Computed values

## GaIrFe (space group #189), (10-10) surface, t_film = 10.3 Å
PBEsol results
mean distance to the nearest neighbour: 2.528 Å
distance between the film's outermost nuclei: 8.833 Å
shortest distance between two atoms: 2.430 Å

## VTe5 (space group #63), atomically thin sheet, number of layers: 1
rVV10 results
remark: doubtful: the k-mesh, or the interpolation on it, may be too coarse
work function: 4.62 eV

## Ag8Ni (space group #139), (110) surface, t_film = 12.0 Å
LDA results
remark: doubtful: it includes the strain energy of another functional's geometry
surface energy: 1.37 J/m2

## orthorhombic SnCdO3, point defect Au_Cd, 1 of 8 replaced
r2SCAN+rVV10 results
net spin moment of the cell: 1 μB
largest spin moment on one atom: 0.502 μB

## Pt3B (space group P6322)
MVS results
density of states within about 0.4 eV of the Fermi level: 0.353 states/eV per atom

## Cu2GeS3 (space group Cm)
PET-OMAD-S (machine-learned potential) results
volume: 17.9 Å³/atom

## Au3Pd12Sb (space group #123), point defect Au_Pd^0 (site 5 of 5), 32 atoms per supercell
r²SCAN results
mean outward shift of the defect site's first shell of neighbours: 0.021 Å
largest shift of a host atom: 0.096 Å

## AgF (space group #194), (10-10) surface, t_film = 10.6 Å
HSE12 results
remark: doubtful
computed smallest direct gap: 1.966 eV
measured: bulk AgF (Fm-3m): smallest direct gap = 4.63 eV (single crystal, direct transition at zone centre)

## ZrTi5O8 (space group Cmmm)
PBEsol results
volume: 10.1 Å³/atom

## ZnRh5W4 (space group #123), (101) surface, t_film = 8.2 Å
r2SCAN+SOC results
computed band gap: 0.00 eV

## Al6Rh5Ru (space group #71)
r²SCAN results
lattice constant a: 4.207 Å
lattice constant b: 5.955 Å
lattice constant c: 12.62 Å

## PtAg3 (space group Pm-3m), Au substituting for Pt, 1 in 8
r²SCAN results
density of states within about 0.4 eV of the Fermi level: 0.257 states/eV per atom